RPBE on r2SCAN geometries predicts that Sc diffusion by exchange with a vacancy in molybdenum (Mo) in Im-3m (on the Mo sublattice, in a pair with one Mo vacancy) (remark: the same calculation in r2SCAN missed its lab check on differences between solutes) has an activation energy for diffusion including vacancy formation, thermal equilibrium vacancies of 3.95 eV and an activation energy of diffusion at a fixed vacancy concentration of 1.16 eV.
DFT (r2SCAN) predicts that an O vacancy holding one H in amorphous Sn-Zn oxide (Sn:Zn = 1:2) (Zn–H–Sn bridge in charge state 0, Zn–H 1.95 Å, H–Sn 2.00 Å, min. H···O separation 2.45 Å) (remark: a learned potential made the glass) has a Bader charge of H of -0.49 e.
r2SCAN ΔSCF on HSE06 geometries gives a C atom (bonded to 1 C at 1.57 Å and 3 Si at 1.93 to 1.95 Å; 1.7 Å from the defect's centre; 3.9 Å into the 4H-SiC from the interface) at a Si vacancy (charge +1; spin moment 1 μB; 5.3 Å into the 4H-SiC from the interface) in a stack of SiO2 on (11-20) 4H-SiC (remark: atoms' shifts narrowly missed their lab check; one small model of the interface; the mean of any spin-split line; atoms move off their sites) a C 1s core-level shift relative to the mean binding energy inside defect-free 4H-SiC of 1.21 eV.
DFT (r2SCAN) gives Si on Sc's site in ScAl in Pm-3m (rich limits set by the pure elements or spontaneous vacancies, ignoring other compounds) (remark: not checked against measurements; may not be converged with the cell's size) a heat of solution of bulk silicon at the Sc-rich limit of 1.62 eV and a heat of solution of bulk silicon at the Al-rich limit of 0.64 eV.
DFT (LDA) gives layered hexagonal (held flat) ZnS with Mg on 25% of the cation sites (stress-free, one quasi-random Zn36Mg12S48 cell) (remark: not checked against measurements) a lattice constant a of 3.991 angstrom and a cell parameter c of 5.484 angstrom.
DFT (r2SCAN) gives an In atom (bonded to 5 O; 3.69 Å from the defect) at an O vacancy holding one H (charge -1; as H on metal; the missing O was bonded to 2 In and 2 Zn; nearest metals Zn at 1.8 Å, In at 2.3 Å, In at 2.4 Å, Zn at 2.7 Å and Zn at 3.6 Å) in amorphous InZnO_x (In/Zn = 1/5) (remark: not checked against measurements; a learned potential made the glass; it may ionize in a larger cell; metals trap two of the electrons, and in HSE06 such forms are almost never as stable as charge +1; without the cell's charged background, about 0.2 eV higher per unit of positive charge; with the core hole its sign may differ) an In 1s binding energy shift in the initial-state approximation, relative to the In mean in the pristine film of 0.35 eV and an In 1s binding energy shift without final-state effects, relative to the same atom in the absence of the defect of 0.09 eV.
hybrid DFT (HSE06) predicts that Bi on S's site in zinc-blende CdS in F-43m (remark: spin-orbit coupling matters here, and is left out; a charge may not be stable; an unsure finite-size correction; not checked against measurements) has a charge-state transition level (3+/5+) referenced to the VBM of 0.09 eV and a charge-state transition level (3+/5+) under the CBM of 2.01 eV.
LAK on r2SCAN geometries gives an H atom (neighbours In at 1.85 Å (which has 4 O), In at 1.91 Å (4 O); nearest O at 2.48 and 2.73 Å; H at 2.15 Å) at an O vacancy holding two H (charge 0; as two H on metals; the missing O was bonded to 1 In and 2 Ga; nearest metals Ga at 2.0 Å, In at 2.1 Å, Ga at 2.5 Å, In at 3.0 Å and Ga at 3.4 Å) in amorphous In-Ga-Zn-O (In:Ga:Zn = 2:3:1) (remark: such values missed their lab check, which had only other elements; a learned potential made the glass) a nuclear quadrupole coupling constant C_Q of ²H of 0.051 MHz and a quadrupolar asymmetry parameter ηQ of 0.60.